First-principles data

RPBE run on InP (indium phosphide) (F-43m, #216), periodically ordered alloy containing 1 Ga_In per 8 In lattice sites, charge-neutral In7GaP8 cell with F-43m symmetry, under [111] uniaxial tensile stress, remaining stresses zero finished: true stress at 13.8% elongation = 8.74 GPa, true stress at 15% elongation = 8.47 GPa